| crystal | case | functional | remark | result |
|---|---|---|---|---|
| amorphous Si:H at 10 at.% H concentration (cell composition H12Si108) | reaction Si-H + H2S → Si-SH + H2 of one molecule with one Si-H bond, at the bond with the lowest transition state found | r²SCAN on r²SCAN+rVV10 geometries | barely checked against measurements; a learned potential made the glass; probably about 0.2 eV too low, to judge by coupled cluster on molecules; a higher saddle may lie on the way; the gap nearly closes, so one determinant may be unreliable; includes the molecule's move from another atom, where it may react more easily | reaction barrier measured from the molecule's most stable state beside the bond 1.19 eV |
| hydroxylated β-Ga2O3(010), with 5.8 terminal OH and 5.8 bridging OH per nm² | reaction O-Ga(NMe2)2* + H2O → O-Ga(NMe2)(OH)* + HNMe2 (co-reactant's ligand exchange; following O-H* + Ga(NMe2)3 → O-Ga(NMe2)2* + HNMe2; the grafted Ga is bonded to one O and one OH of the surface), 1.37 nm² cell | RPBE//r²SCAN+rVV10 | r2SCAN+rVV10 missed its lab check on barriers; a higher saddle may lie on the way; the saddle covers only a later part of the step | surface reaction barrier from the adsorbed reactant, E_act 0.59 eV; transition state energy with respect to the isolated reactants 0.41 eV |
| amorphous SiO2 with 4.1 OH per nm² | reaction O-H* + Si2Cl6 → O-SiCl3* + SiHCl3 (first ligand exchange; SiCl3 = trichlorosilyl), 1.45 nm² cell | HSE06-D3(BJ)//r²SCAN+rVV10 with a ωB97M-V cluster correction | r2SCAN+rVV10 missed its lab check on barriers; a lower path may exist; one patch of a glass that a learned potential made | E(TS) − E(adsorbed reactants) 1.68 eV; ETS relative to the separated reactants 0.79 eV; reverse barrier height measured from the adsorbed product state 3.16 eV; maximum rise in energy from any state to a later one on the full reaction and desorption profile 1.68 eV |
| otherwise clean Si(001)-2×1, strained by +1.5% in its plane | reaction SiH2Cl* → SiHCl* + H* (decomposition of an adsorbed fragment; the group's H moves to a surface Si atom that is two bonds from its site) at the two atoms of one dimer (Si-SiH2Cl and Si-Cl), 2.44 nm² cell | HSE06-D3(BJ)//r²SCAN+rVV10 | r2SCAN+rVV10 missed its lab check on barriers; a bare dimer is flat rather than buckled in some state; a spin crossing wasn't calculated; on this stretched face a flat dimer may be lower; the reference surface relaxed to a lower form | reaction barrier 1.07 eV |
| amorphous Y2Si2O7 | reaction Si-O + NH3 → Si-NH2 + H-O of one molecule with one Si-O bond, at one 1.64 Å bond picked as typical, with the attacked Si bonded to 4 O, and the leaving O to 2 Si and 1 Y at angles of 101° and 121° to the bond | r²SCAN on r²SCAN+rVV10 geometries | barely checked against measurements; a learned potential made the glass; other bonds change too; probably about 0.2 eV too low, to judge by coupled cluster on molecules; the search is unsure in glasses with a metal; the highest of 2 saddles | reaction barrier measured from the molecule's most stable state beside the bond 0.21 eV |
| bare GaAs(001)-c(4×4)α | reaction CCl4(g) → CCl3* + Cl* (dissociative adsorption; CCl3 goes to the As atom and Cl to the Ga atom) at the two atoms of one dimer (bare Ga and bare As), the dimer is the middle one of its block, 1.28 nm² cell | RPBE//r²SCAN+rVV10 | r2SCAN+rVV10 missed its lab check on barriers | surface reaction barrier from the adsorbed reactant, E_act 0.17 eV; transition state energy with respect to the isolated reactants 0.43 eV; energy barrier of the reverse step 1.21 eV; energetic span δE, max(Ej − Ei) with state j after state i 0.43 eV |
| clean AlN(10-10) | reaction C3H8(g) → CH(CH3)2* + H* (dissociative adsorption; CH(CH3)2 goes to the Al atom and H to the N atom) at two bonded surface atoms (bare Al and bare N), 1.23 nm² cell | RPBE//r²SCAN+rVV10 | r2SCAN+rVV10 missed its lab check on barriers | surface reaction barrier from the adsorbed reactant, E_act 0.92 eV; transition state energy with respect to the isolated reactants 1.04 eV; energy barrier of the reverse step 1.75 eV; energetic span δE, max(Ej − Ei) with state j after state i 1.04 eV |
| otherwise H-covered Si(110) | reaction Ga(CH3)2* + H* → GaCH3* + CH4(g) (elimination from an adsorbed fragment; the group's CH3 leaves with the other site's H) at two bonded surface atoms (Ge-Ga(CH3)2 and Ge-H), 1.25 nm² cell | HSE06-D3(BJ)//r²SCAN+rVV10 | not checked against measurements | energy barrier 1.91 eV; reverse barrier height measured from the adsorbed product state 1.33 eV |